Simulation summary

DD-r2SCANH with spin-orbit coupling gives KGaAs2O7 in P-1 a calculated electronic band gap of 7.13 eV.
HSE06 gives CaHg3Cd3O6(OH)Cl in C2/m a calculated electronic band gap of 1.70 eV.